The band of the symmetric Sn-Cl stretch of Cl bonded to Sn (mixed with the motion of the slab's own bonds; 2 modes per cell) at the reacting site after the step SnCl4(g) → SnCl3* + Cl* (at two bonded surface atoms (bare Si and bare Si)) on Si(110) slab with H atoms on the remaining surface sites (1.3 nm² cell) was studied in r2SCAN+rVV10 (remark: the product may have lower forms), where its bond length averaged over the stretching bonds equals 2.344 Å and its Cartesian interatomic force constant along the bond equals 11.5 eV/Å².

The Ge-Ge pair (GeZr–GeZr) in monoclinic zirconia (in its lowest form at each charge) was studied in DFT (r2SCAN) (remark: not checked against measurements), where its relaxation volume of the defect with charge -2, electron chemical potential at the VBM equals 6.6 Å³, its relaxation volume at charge -2, Fermi level at the bottom of the conduction band equals 6.3 Å³, its strain derivative of the defect formation energy, dE_f/dε, for biaxial tension in the (001) plane, q = -2, EF at the VBM equals 45 meV/% and its ∂E_form/∂ε for [100] uniaxial loading with free lateral relaxation, tensile strain positive, charge -2, Fermi energy at the VBM equals -80 meV/%.

Within harmonic transition-state theory on rev-vdW-DF2, the reaction CH3CH2I* → C2H5* + I* on Ru(0001) precovered with 1.3 PhEt per nm² (1.59 nm² cell, PhEt: ethylbenzene) (remark: this method missed its lab check on clean surfaces' barriers; any barrier to entering the layer is left out) is found to have a log10 of the reactive sticking probability at 300 °C, assuming no blocking by the layer of 0.0.

Within r2SCAN+rVV10//rev-vdW-DF2, Si₂H₆* on Si-terminated C54-TiSi₂(111) precovered by F* at 15.4 nm⁻² (1.36 nm² cell) (remark: the same calculation in rev-vdW-DF2 missed its lab check on clean surfaces; the surface itself rearranges; the layer rearranges into a lower form than its reference; it may split as it lands; an adsorbed state may be short-lived; the layer has a lower arrangement that the search missed; may include a further rebuilding of the surface; it binds differently on the clean surface) is found to have a change in adsorption energy relative to the clean surface (positive = weaker binding) of 0.30 eV.